[r2SCAN + spin-orbit coupling] SnHgCu2Se4 in Pmn2_1, holes (remark: The undoped crystal's own electrons and holes change the coefficient by 10 μV/K or more up to 10¹⁹ per cm³ at 300 K, up to 10²⁰ at 600 K and up to 10²⁰ at 900 K, and the second set's often at heavier doping and lower temperature too. Those values, of which some even have their sign reversed, hang on the gap, and on giving electrons and holes the same relaxation time. r2SCAN can close a real gap): thermopower S with 1e+18 carriers/cm³ at 300 K = -68 μV/K, thermopower S with 1e+19 carriers/cm³ at 300 K = 39 μV/K, thermopower S with 1e+20 carriers/cm³ at 300 K = 155 μV/K, thermopower S with 1e+21 carriers/cm³ at 300 K = 63 μV/K
[DFT (r2SCAN)] Zn2Si2SbAs3 in C2 (remark: signs depend on the cell's orientation): purely electronic Pockels coefficient r32 = 2.65 pm/V, purely electronic Pockels coefficient r43 = 2.57 pm/V, purely electronic Pockels coefficient r41 = 2.18 pm/V, purely electronic Pockels coefficient r52 = 2.10 pm/V, purely electronic Pockels coefficient r63 = 2.04 pm/V, purely electronic Pockels coefficient r61 = -2.30 pm/V